DFT results

## rhombohedral Al$_2$NP in R3m, -2% uniaxial strain along [1-100]
MACE-MPA-0 (machine-learned potential) results
mean atomic volume: 15.0 Å³/atom

## NbSiC2 in P63mc
PBEsol results
E$_f$: 0.13 eV/atom